Simulation summary

[r2SCAN+rVV10//rev-vdW-DF2] SiH* on Mo(111), surface cell area 1.2 nm²: mean formation energy per adsorbate (0.8 per nm², against SiH4(g) and H2(g)) = -2.24 eV, mean formation energy per adsorbate (5.8 per nm², against SiH4(g) and H2(g)) = -2.53 eV, mean formation energy per adsorbate (9.2 per nm², against SiH4(g) and H2(g)) = -2.01 eV, mean formation energy per adsorbate (10.0 per nm², against SiH4(g) and H2(g)) = -1.95 eV, mean formation energy per adsorbate (10.8 per nm², against SiH4(g) and H2(g)) = -1.82 eV, mean formation energy per adsorbate (11.6 per nm², against SiH4(g) and H2(g)) = -1.68 eV
[ωB97X-D3(BJ)] gaseous ScCl2(OiPr), name: dichloro(isopropoxo)scandium: zero-point energy = 2.752 eV
[B2GP-PLYP-D3(BJ)//ωB97X-D3(BJ)] gaseous InMe3(thf), name: trimethyl(tetrahydrofuran)indium (remark: not checked against measurements): vertical ionization energy = 8.32 eV, adiabatic ionization energy = 7.16 eV
[r2SCAN] tetragonal (P42/nmc) phase of ZrO2 doped with Cd on 9.38% of cation sites, with 4.69% of the O sites vacant for charge compensation, stress-free, Zr29Cd3O61 SQS supercell, one configuration (remark: the same calculation in r2SCAN+rVV10 missed its lab check; the tetragonal cell is distorted, and is tetragonal only on average): mean static permittivity (at fixed strain) = 33.5, lowest principal static permittivity (at fixed strain) = 27.0, middle principal static permittivity (at fixed strain) = 34.9, highest principal static permittivity (at fixed strain) = 38.6
[DD-PBE0 on HSE06 geometries] sinoite (disilicon dinitride oxide), oxygen divacancy, charge +1, spin 1/2, about Cs symmetry, nucleus: N with 3 Si at 1.70 to 1.75 Å, 1.7 Å from the atom with the most spin, mean of 2 alike (remark: this charge is never the stable one): isotropic ¹⁴N hyperfine coupling a = 17.5 MHz, axial ¹⁴N hyperfine coupling b (A∥ = a + 2b) = 2.85 MHz, quadrupole coupling eQVzz/h of ¹⁴N = -2.23 MHz, net spin on the atom (in its Voronoi cell) = 0.055 electrons
[RPBE ΔSCF on r2SCAN+rVV10 geometries] bare W(110), C atom (in C4H4; bonded to H and 2 C, and to W of the surface) of reacted thiophene (split into C4H4 (on W) and S (on W)), coverage 0.88 per nm² (remark: its lab check passed, but had no case like this; other products may be lower): core-level C 1s binding energy (from the Fermi level, calibrated to one measured line) = 284.06 eV
[r2SCAN + a Boltzmann size-effect model] YNi4Si (yttrium nickel silicide) (Cmmm), upper face (010), I parallel to the (010) plane and ⊥ [001], single grain, diffuse surfaces (p = 0), lattice parameters with a less than b (remark: not checked against measurements; its bulk resistivity comes from a calculation that missed its lab check): thin-film resistivity at 295 K (5 nm thick) = 37.6 μΩ cm, thin-film resistivity at 295 K (10 nm thick) = 28.7 μΩ cm, thin-film resistivity at 295 K (20 nm thick) = 23.9 μΩ cm
[optB88-vdW//rev-vdW-DF2] surface-bound MoI on silicon-terminated Mo3Si(110) (remark: the same calculation in rev-vdW-DF2 missed its lab check): formation energy (against Mo(s), HI(g) and H2(g)) = -1.04 eV
[optB88-vdW//r2SCAN+rVV10] Ru(0001) (clean surface), p-toluidine adsorbed, 1.01 nm² supercell (remark: not checked against measurements): molecular adsorption energy (negative if bound) = -2.86 eV
[PBEsol] β-Si3N4(0001) with 6.0 NH2/nm² and 6.0 NH/nm², band of the symmetric C-H stretch of CH3 bonded to Si (2 modes per cell) at the reacting site after the step N-H* + SiMe2(NMe2)2 → N-SiMe2(NMe2)* + HNMe2, cell area 1.5 nm² (remark: such values missed their lab check in r2SCAN+rVV10; the product may have lower forms): harmonic wavenumber (intensity-weighted mean) = 2940 cm-1
[LAK on r2SCAN geometries] a-InGaZnO4 cooled at a rate of 270 × 10¹² K/s, Zn atom (bonded to 4 O at 1.94 to 2.03 Å), melt-quench model no. 7, without defects (remark: such values missed their lab check; a learned potential made the glass): quadrupole coupling C_Q of ⁶⁷Zn = 27.8 MHz
[transition-state theory on r2SCAN+rVV10] H-terminated Si(001)-(2×1) with a subsurface C neighbour (one atom, just below the reaction site), reaction H* + H* → H2(g) (recombinative desorption) at the two atoms of one dimer (Si-H and Si-H), 2.36 nm² surface cell (remark: this method missed its lab check on barriers): log10 of the rate constant of crossing the barrier in s⁻¹ (400 °C) = -6.0, log10 of the rate constant of crossing the barrier in s⁻¹ (600 °C) = -1.5, log10 of the rate constant of crossing the barrier in s⁻¹ (800 °C) = 1.3, log10 of the rate constant of crossing the barrier in s⁻¹ (1000 °C) = 3.2
[HSE06] beta-gallium sesquioxide, substitutional Cu impurity at the Ga site, charge -1, spin 1/2, on the Ga site with 6 O at a mean 2.00 Å, about C1 symmetry, nucleus: O with 3 Ga at 1.85 to 2.07 Å and 1 Cu at 1.99 Å, 1.99 Å from the atom with the most spin: isotropic ¹⁷O hyperfine coupling a = -42.3 MHz, axial ¹⁷O hyperfine coupling b (A∥ = a + 2b) = -11.6 MHz, quadrupole coupling eQVzz/h of ¹⁷O = -2.57 MHz, field-gradient asymmetry η = 0.12, net spin on the atom (in its Voronoi cell) = 0.063 electrons, net s spin on the atom (in its PAW sphere) = 0.005 electrons
[r2SCAN] amorphous phase of In-Ga-Zn-O with 1:1:4 cation stoichiometry, Zn atom (bonded to 4 O; 3.17 Å from the defect) at an O vacancy holding one H (charge -1; as H on metal; the missing O was bonded to 4 Zn; nearest metals Zn at 1.1 Å, Zn at 1.6 Å, Zn at 2.2 Å, Zn at 3.2 Å and Zn at 3.3 Å) (remark: such values missed their lab check; a learned potential made the glass; metals trap two of the electrons, and in HSE06 such forms are almost never as stable as charge +1; includes a lasting rearrangement of the glass): quadrupole coupling C_Q of ⁶⁷Zn = 35.5 MHz, field-gradient asymmetry η = 0.48
[r2SCAN ΔSCF on r2SCAN+rVV10 geometries] bare Al(111), Cl atom (in ClH2Si; bonded to Si, and to Al of the surface) of reacted SiH2Cl2 (split into ClH2Si (on Al) and Cl (on Al)), coverage 0.91 per nm² (remark: its lab check passed, but had no case like this; other products may be lower): core-level Cl 2p3/2 binding energy (from the Fermi level, calibrated to one measured line) = 199.37 eV
[CCSD(T)//ωB97X-D3(BJ)] splitting of a free GeHF2 molecule into neutral GeHF and F fragments (remark: not checked against measurements): bond dissociation energy at 0 K = 3.83 eV
[rev-vdW-DF2//r2SCAN+rVV10] methylated a-SiO2 slab modeling SiOCH, bearing 2.8 Si-CH3 groups and 1.4 OH groups per nm², reaction O-H* + Si(nBu)(OH)3 → O-Si(nBu)(OH)2* + H2O (Si(nBu)(OH)3 = butyltrihydroxysilane), 1.45 nm² supercell (remark: not checked against measurements; one patch of a glass that a learned potential made; the slab may have a lower form): reaction energy (from the separated reactants to the adsorbed products) = -0.65 eV, reaction energy (from the separated reactants to the separated products) = -0.41 eV, reaction energy (from the separated reactants to the separated products, with the surface annealed) = -0.55 eV, desorption energy of the gaseous product = 0.24 eV
[HSE06 + Boltzmann transport with a constant mean free path] Ca2SnGe2 (P4/mbm), r2SCAN structure (remark: the same calculation in r2SCAN missed its lab check): ordinary weak-field Hall coefficient at 295 K (negative if electron-like) (field along a) = -0.776 ×10⁻¹⁰ m³/C, ordinary weak-field Hall coefficient at 295 K (negative if electron-like) (field along c) = 6.65 ×10⁻¹⁰ m³/C, ordinary weak-field Hall coefficient at 295 K (negative if electron-like) (averaged over directions) = 1.70 ×10⁻¹⁰ m³/C
[scalar-relativistic Hartree-Fock] isolated neutral Cl–Fe diatomic system, zero of energy at infinitely separated atoms, lowest electronic state obtained (remark: not checked against measurements): interaction energy (0.5 Å apart) = 867.5 eV, interaction energy (0.6 Å apart) = 505.1 eV, interaction energy (0.7 Å apart) = 290.5 eV, interaction energy (0.8 Å apart) = 168.1 eV, interaction energy (0.9 Å apart) = 103.6 eV, interaction energy (1 Å apart) = 67.62 eV
[r2SCAN+rVV10] orthorhombic Pca2_1 ZrO2 with La and Y on 6.25% and 6.25% of the cation sites and compensating V_O on 3.12% of the O sites, stress-free, Zr28La2Y2O62 SQS supercell, one configuration (remark: the polar phase is strongly distorted): volume per cation site = 34.87 Å³, mean polar displacement of the anions from their fluorite sites = 0.207 Å
[PBE0-D3(BJ)//ωB97X-D3(BJ)] gas-phase ion-pair formation e⁻ + HfCl4(SMe2) → HfCl3(SMe2)⁺ + Cl⁻ + e⁻ (remark: not checked against measurements): thermochemical threshold energy at 0 K = 7.28 eV
[PBE0-D3(BJ)/SMD//B3LYP-D4] H3PO4-assisted hydrolysis of the Si–N bond in the silicon nitride cluster model Si(NH2)2(OH)-N(SiH3)2 in aqueous solution, 3 additional explicit H₂O, etchant at 1 mol L⁻¹, associative reaction path (remark: this method missed its lab check): Gibbs energy of the third intermediate relative to the separated reactants (adduct, 25 °C) = -49.4 kJ/mol, Gibbs energy of the fourth intermediate relative to the separated reactants (adduct, 25 °C) = -56.8 kJ/mol, Gibbs energy of the fifth transition state relative to the separated reactants (Si-O breaks, 25 °C) = -16.8 kJ/mol, Gibbs energy of the fifth intermediate relative to the separated reactants (adduct, 25 °C) = -51.6 kJ/mol, Gibbs energy of the sixth transition state relative to the separated reactants (Si-O forms, 25 °C) = -10.5 kJ/mol, Gibbs energy of the sixth intermediate relative to the separated reactants (adduct, 25 °C) = -23.2 kJ/mol
[RPA@PBEsol//r2SCAN+rVV10] SiH4 adsorbed on the fluorinated wurtzite ZnO(10-10) surface with a surface F density of 11.9 nm⁻², molecular adsorption, coverage 0.75 nm⁻² (remark: not checked against measurements; the surface is metastable, as it has a lower form): adsorption energy (negative if bound) = -0.15 eV
[PBEsol ΔSCF on r2SCAN+rVV10 geometries] clean (001) surface of β-Mo2N, surface N atom (bonded to 5 Mo; level with the surface's top heavy atom; one of 8 alike) (remark: its lab check passed, but had no case like this): core-level N 1s binding energy (from the Fermi level, calibrated to one measured line) = 398.04 eV, core-level N 1s binding-energy shift (relative to the substrate's own line) = -0.37 eV